Simulation summary

[r²SCAN] FeSi(10-4) in P21/c: E_vac − EF = 4.57 eV
[r²SCAN] NiTi6N7(20-3) in C2/m: E_vac − EF = 3.15 eV
[r²SCAN] Co4Rh in I4/m, (120) surface: E_vac − EF = 4.49 eV
[r²SCAN] TiNbAs2(001) in P21/m: E_vac − EF = 4.65 eV
[r²SCAN] VPt3 in Pm-3m, (111) surface: E_vac − EF = 5.15 eV
[r²SCAN] Mn5Si3C(11-22) in P63/mcm: E_vac − EF = 4.41 eV
[r²SCAN] La5Rh3Se2(10-13) in P-3m1: E_vac − EF = 2.92 eV
[r²SCAN] IrGe(010) in Pnma: E_vac − EF = 4.82 eV
[r²SCAN] MnRuSi(30-32) in P-62m: E_vac − EF = 4.37 eV
[r²SCAN] MnRu2Al3(01-11) in P-3m1: E_vac − EF = 4.27 eV
[r²SCAN] CoPd3S(01-12) in R-3c: E_vac − EF = 5.25 eV
[r²SCAN] CsBiBr2(310) in P4/mmm: E_vac − EF = 3.38 eV
[r2SCAN+rVV10] Ni2CdPb(210) in Fm-3m, without spin polarization: E_vac − EF = 3.92 eV
[r2SCAN+rVV10] Pd3Sn2Se2(0001) in R-3m: E_vac − EF = 4.82 eV
[r²SCAN] ThMn4C4(121) in I4/m: E_vac − EF = 3.68 eV
[r²SCAN] Ta5B2As(001) in I4/mcm: E_vac − EF = 4.31 eV
[r²SCAN] Ti6CN3 in P21/m, (10-1) surface: E_vac − EF = 3.35 eV
[r²SCAN] LiTaNb2N4 in Pnnm, (100) surface: E_vac − EF = 3.48 eV
[r²SCAN] TiNbFe4Sn2(112) in P4/mmm: E_vac − EF = 4.49 eV
[r²SCAN] epsilon-NbN(10-11) in P63/mmc: E_vac − EF = 3.95 eV [expt.: NbN (phase not stated): work function = 3.92 eV]
[r2SCAN+rVV10] ScMo2Co3Ge3 in Imm2, (100) surface, no spin: E_vac − EF = 4.46 eV
[r²SCAN] W4Tc in I4/m, (310) surface: E_vac − EF = 4.86 eV
[r²SCAN] Hf3Ta2InGaSi(010) in P21/m: E_vac − EF = 3.71 eV
[r²SCAN] fct FePt(201): E_vac − EF = 4.55 eV